Formula	Symmetry	Method	Remark	Result
NaFeF3	Pnma	HSE06 hybrid DFT	-	calculated VBM–CBM gap 3.67 eV
CaMgZnIn	F-43m	r2SCAN meta-GGA	-	calculated VBM–CBM gap 0.00 eV
SnCaBaCl6	P-31c	r2SCAN+rVV10	-	formation energy -2.28 eV per atom
VMgI6	R-3m	r2SCAN+U+rVV10	-	average net Bader charge per Mg atom 1.67 e; average net Bader charge per V atom 1.50 e; average net Bader charge per I atom -0.53 e
BaIrGe2	Cmcm	r2SCAN meta-GGA	-	formation energy -0.59 eV per atom
Ba4GeSI2	P2/m	r2SCAN+rVV10	-	volume 40.4 Å³ per atom
Rh2RuTa3	P4/mmm	r2SCAN meta-GGA	-	interband ε_2 at 3 eV 24; interband ε_2 at 5 eV 12
MgCuLaSe3	P2_1/m	r2SCAN meta-GGA	-	occupied Se 4p band center relative to the valence band maximum -2.85 eV
Sn5Co2	C2/c	r2SCAN meta-GGA	-	spectral reflectance R(λ) at 450 nm 59 %; spectral reflectance R(λ) at 550 nm 58 %; spectral reflectance R(λ) at 633 nm 57 %; spectral reflectance R(λ) at 650 nm 56 %
Al2Cu3Ni3	Pmmm	r2SCAN meta-GGA	-	abs. cross section per particle volume (small sphere in water, 400–700 nm) 19 μm²/μm³; abs. cross section per particle volume (small sphere in water, 700–1350 nm) 4.3 μm²/μm³
C3H2N6O2	P2_12_12_1	r2SCAN+rVV10	-	nearest-neighbour C–H distance 1.09 Å; nearest-neighbour C–N distance 1.15 Å; nearest-neighbour O–N distance 1.22 Å; d_NN(N–N) 1.30 Å
Nb2BaLi2O7	C2/m	r2SCAN shifted to the HSE06 gap	-	refractive index at 589 nm for light polarized at 32° to a 2.16; index of refraction along b at a wavelength of 589 nm 2.20; n(589 nm) at 49° from c 2.23
Cd2BaCs2O4	C2/m	HSE06 hybrid DFT	-	calculated VBM–CBM gap 2.81 eV
C14H14N2Na2O5	Pc	r2SCAN+rVV10 shifted to the HSE06 gap	-	n(589 nm) at 6° from c 1.66; index of refraction along b at a wavelength of 589 nm 1.88; principal refractive index at 589 nm (axis close to the bc-plane normal) 1.97
GaMg12Ca16	Cm	r2SCAN meta-GGA	-	electric field gradient (EFG) V_zz at gallium nuclei 2.90 ×10²¹ V/m²; Ga-site field-gradient asymmetry parameter 0.35; Ga quadrupolar coupling constant C_Q (absolute value) 12.0 MHz; max. NQR freq. (Ga) 6.12 MHz
MgAgK2F6	P4/mmm	HSE06 hybrid DFT	-	calculated minimum direct band gap 2.00 eV
Ni2RbTe3	P-3m1	r2SCAN+rVV10	-	electric field gradient (EFG) V_zz at rubidium nuclei -1.76 ×10²¹ V/m²; Rb-site field-gradient asymmetry parameter 0.00; Rb quadrupolar coupling constant C_Q (absolute value) 5.69 MHz; max. NQR freq. (Rb) 2.85 MHz; electric field gradient (EFG) V_zz at tellurium nuclei -11.8 ×10²¹ V/m²; Te-site field-gradient asymmetry parameter 0.55
V5RbTe8	C2/m	r2SCAN+rVV10	-	electronic DOS at the Fermi energy 0.36 per eV per atom
C6H9O9P3	P-1	r2SCAN + spin-orbit coupling	-	spin splitting of the valence band 0.00 meV; spin-splitting parameter α of the valence band 0.00 eV Å; spin splitting Δ_CB 0.00 meV; conduction-band spin-splitting coefficient α 0.00 eV Å
Ta3Nb2	I4/mmm	r2SCAN meta-GGA	metallic, and in good metals electrons carry most of the heat	electron thermal conductivity k_e at room temperature (WF law) 41 W/(m·K); K/G 3.68; longitudinal acoustic velocity 4.42 km/s; speed of sound (transverse waves) 1.97 km/s; mean sound velocity v_m 2.23 km/s; Debye temp. 253 K; minimum lattice contribution to the thermal conductivity 0.68 W/(m·K)
Zr6Bi2Te	Amm2	r2SCAN meta-GGA	-	number of electrons in occupied 5s states per Te atom 1.5; band center ε_5s − E_F of occupied Te states -13.38 eV; number of electrons in occupied 5p states per Te atom 4.0; band center ε_5p − E_F of occupied Te states -5.36 eV
NiSb2	Pnnm	r2SCAN meta-GGA	-	real part of the relative permittivity at 633 nm 3.6; imaginary dielectric function ε_2(633 nm) 38
SmBS3	Pna2_1	r2SCAN meta-GGA	-	average net Bader charge per Sm atom 2.00 e; average net Bader charge per B atom 1.78 e; average net Bader charge per S atom -1.26 e
AlNiScN	P4/nmm	r2SCAN meta-GGA	-	average net Bader charge per Sc atom 1.77 e; average net Bader charge per Ni atom -1.38 e; average net Bader charge per Al atom 1.80 e; average net Bader charge per N atom -2.19 e